Q: What does HSE06 on r2SCAN geometries give for an In atom (bonded to 5 O; to 6 O without the defect; 2.68 Å from the defect) at interstitial H (charge -1; as a hydroxyl; nearest metals In at 2.7 Å, In at 2.8 Å, In at 2.9 Å, Ga at 2.9 Å and Ga at 2.9 Å) in amorphous phase of In-Ga-Zn-O with 2:1:1 cation stoichiometry (remark: such values missed their lab check, which had only other elements; a learned potential made the glass; metals trap two of the electrons, and in HSE06 such forms are almost never as stable as charge +1; includes a lasting rearrangement of the glass)?
A: The ¹¹⁵In NQCC (C_Q) is -374 MHz.

Q: What does HSE06 on r2SCAN geometries give for an In atom (bonded to 5 O; 2.97 Å from the defect) at interstitial H (charge -1; as a hydroxyl; nearest metals Zn at 2.6 Å, Ga at 2.7 Å, In at 2.7 Å, Zn at 2.8 Å and Ga at 2.8 Å) in glassy InGaZnO4 (remark: such values missed their lab check, which had only other elements; a learned potential made the glass; metals trap two of the electrons, and in HSE06 such forms are almost never as stable as charge +1)?
A: The ¹¹⁵In NQCC (C_Q) is -146 MHz.

Task: estimate the r2SCAN meta-GGA result for an In atom (bonded to 5 O; to 4 O without the defect; 3.20 Å from the defect) at an O vacancy (charge +2; the missing O was bonded to 3 In; nearest metals In at 2.3 Å, In at 2.5 Å, In at 3.0 Å, In at 3.2 Å and In at 3.5 Å) in amorphous phase of In-Ga-Zn-O with 10:1:1 cation stoichiometry (remark: such values missed their lab check, which had only other elements; a learned potential made the glass).
Answer: ¹¹⁵In NQCC (C_Q) 244 MHz and η_Q 0.29

Task: estimate the HSE06 on r2SCAN geometries result for an In atom (bonded to 5 O at 2.04 to 2.22 Å) (the higher in coupling of 2 such) in glassy In2O3 (quenched sample no. 1, free of defects) (remark: such values missed their lab check, which had only other elements; a learned potential made the glass).
Answer: ¹¹⁵In NQCC (C_Q) 186 MHz

Q: What does r2SCAN meta-GGA give for an In atom (bonded to 6 O; 2.66 Å from the defect) at interstitial H (charge +1; as a hydroxyl; nearest metals In at 2.4 Å, In at 2.7 Å, In at 2.8 Å, In at 2.9 Å and In at 3.3 Å) in amorphous In-Zn mixed oxide with a molar In-to-Zn ratio of 2:1 (remark: such values missed their lab check, which had only other elements; a learned potential made the glass; the sign means little, as η is near 1)?
A: The ¹¹⁵In NQCC (C_Q) is 189 MHz and the η_Q is 0.92.

Q: What does r2SCAN meta-GGA give for an In atom (bonded to 5 O; to 6 O without the defect; 2.61 Å from the defect) at an O vacancy holding two H (charge +2; as one H on metal and a hydroxyl; the missing O was bonded to 4 In and 1 Zn; nearest metals Zn at 2.0 Å, In at 2.3 Å, In at 2.6 Å, In at 2.7 Å and In at 2.8 Å) in amorphous In-Zn mixed oxide with a molar In-to-Zn ratio of 5:1 (remark: such values missed their lab check, which had only other elements; a learned potential made the glass)?
A: The ¹¹⁵In NQCC (C_Q) is -214 MHz and the η_Q is 0.23.

Task: estimate the r2SCAN meta-GGA result for an In atom (bonded to 6 O; 3.61 Å from the defect) at an O vacancy holding two H (charge +2; as one H on metal and a hydroxyl; the missing O was bonded to 4 In; nearest metals In at 2.1 Å, In at 2.2 Å, In at 2.3 Å, In at 2.7 Å and In at 3.6 Å) in amorphous phase of In-Ga-Zn-O with 4:1:1 cation stoichiometry (remark: such values missed their lab check, which had only other elements; a learned potential made the glass; includes a lasting rearrangement of the glass).
Answer: ¹¹⁵In NQCC (C_Q) 180 MHz and η_Q 0.52

Q: What does LAK on r2SCAN geometries give for an In atom (bonded to 6 O; 2.90 Å from the defect) at interstitial H (charge -1; as a hydroxyl; nearest metals Ga at 2.4 Å, Zn at 2.6 Å, Zn at 2.8 Å, In at 2.9 Å and Ga at 3.0 Å) in amorphous phase of In-Ga-Zn-O with 4:2:3 cation stoichiometry (remark: such values missed their lab check, which had only other elements; a learned potential made the glass; metals trap two of the electrons, and in HSE06 such forms are almost never as stable as charge +1)?
A: The ¹¹⁵In NQCC (C_Q) is -159 MHz.

Q: What does LAK on r2SCAN geometries give for an In atom (bonded to 6 O; 2.63 Å from the defect) at interstitial H (charge +1; as a hydroxyl; nearest metals Ga at 2.4 Å, In at 2.6 Å, In at 2.6 Å, Zn at 2.7 Å and In at 2.8 Å) in amorphous In-Ga-Zn oxide (In:Ga:Zn = 3:1:2) (remark: such values missed their lab check, which had only other elements; a learned potential made the glass)?
A: The ¹¹⁵In NQCC (C_Q) is -136 MHz.

Q: What does LAK on r2SCAN geometries give for an In atom (bonded to 5 O; 2.71 Å from the defect) at interstitial H (charge -1; as H on metal; nearest metals In at 1.9 Å, In at 2.3 Å, In at 2.7 Å, In at 3.2 Å and Ga at 3.4 Å) in amorphous In-Ga mixed oxide with a molar In-to-Ga ratio of 1:1 (remark: such values missed their lab check, which had only other elements; a learned potential made the glass; usually not the lowest form at this charge)?
A: The ¹¹⁵In NQCC (C_Q) is 235 MHz.

Q: What does HSE06 on r2SCAN geometries give for an In atom (bonded to 6 O; 3.40 Å from the defect) at interstitial H (charge -1; as H on metal; nearest metals In at 1.7 Å, Ga at 2.3 Å, In at 3.0 Å, Ga at 3.2 Å and Ga at 3.2 Å) in amorphous In-Ga mixed oxide with a molar In-to-Ga ratio of 3:1 (remark: such values missed their lab check, which had only other elements; a learned potential made the glass; the structure isn't a minimum in HSE06; usually not the lowest form at this charge; includes a lasting rearrangement of the glass)?
A: The ¹¹⁵In NQCC (C_Q) is 157 MHz.

Q: What does LAK on r2SCAN geometries give for an In atom (bonded to 5 O; to 4 O without the defect; 2.96 Å from the defect) at interstitial H (charge -1; as a hydroxyl; nearest metals Zn at 2.6 Å, In at 2.7 Å, In at 2.8 Å, In at 3.0 Å and Ga at 3.2 Å) in amorphous phase of In-Ga-Zn-O with 2:2:1 cation stoichiometry (remark: such values missed their lab check, which had only other elements; a learned potential made the glass; metals trap two of the electrons, and in HSE06 such forms are almost never as stable as charge +1; includes a lasting rearrangement of the glass)?
A: The ¹¹⁵In NQCC (C_Q) is -151 MHz.